First-principles data

formula; space group; functional; enthalpy of formation [eV/atom]; measured
K2Mg2S3; C2/c; r2SCAN+rVV10; -1.57; -
NaIn(IO3)4; P2_1/c; r2SCAN+rVV10; -0.77; -
IrCl4F6; P2_1/c; r2SCAN+rVV10; -1.12; -
ordered Cd0.75Zn0.25Br2; R-3m; r2SCAN+rVV10; -1.02; -
ScMg2Pd2Ga; Pmc21; r2SCAN meta-GGA; -0.66; -
KNa2YBr6; R3; r2SCAN+rVV10; -1.96; -
Ba3Cu2Al7; R-3m; r2SCAN meta-GGA; -0.23; -
MgH2F6; C2/c; r2SCAN meta-GGA; -2.00; -
Cu3B7O13Br; F-43c; r2SCAN+U; -2.18; -
RbTbP4O12; P21/c; r2SCAN meta-GGA; -2.68; -
AuC3NH5Cl; P21/m; r2SCAN+rVV10; -0.11; -
Cs3TiF8; Cmcm; r2SCAN meta-GGA; -3.14; -
Ba6Ag5Au; Cmmm; r2SCAN meta-GGA; -0.32; -
In2Ga2Sn; C2/m; r2SCAN meta-GGA; 0.07; -
RbCeNiSe3; Cmcm; r2SCAN+rVV10; -1.41; -
C14H18CuN4O14; P-1; r2SCAN+rVV10; -0.48; -
CsKPtF6; P-31c; r2SCAN meta-GGA; -2.35; -
Cs2Zn2O3; C2/m; r2SCAN meta-GGA; -1.47; -
ScMnRh2; P4/mmm; r2SCAN meta-GGA; -0.75; -
monoclinic Ni3(AsO4)2; -; r2SCAN+U; -1.41; Ni3(AsO4)2 (phase not stated): formation enthalpy = -1849.3 kJ/mol (298.15 K)
La10Al5Br4; I4/mcm; r2SCAN+rVV10; -0.95; -
CaAgBiS3; P2_1/m; r2SCAN meta-GGA; -0.94; -
LaYb4O(BO3)3; Cm; r2SCAN meta-GGA; -3.13; -
Ca2HgAsP; Cmc2_1; r2SCAN meta-GGA; -1.01; -
PtO2; R-3m; r2SCAN+rVV10; -0.60; PtO2 (phase not stated): formation enthalpy = -134 kJ/mol (298 K)
Li2SrP2O7; R32; r2SCAN meta-GGA; -2.70; -
NiTa4Te4; Pbam; r2SCAN+rVV10; -0.39; -
ZrTi5Ir6; Immm; r2SCAN meta-GGA; -0.95; -
congolite (Fe3B7O13Cl); -; r2SCAN+U; -2.39; -
CaMnRhP2; I-4m2; r2SCAN meta-GGA; -0.97; -
Y3Mg4Ni4; Immm; r2SCAN meta-GGA; -0.19; -
Hf3ZrN2; C2/m; r2SCAN meta-GGA; -1.36; -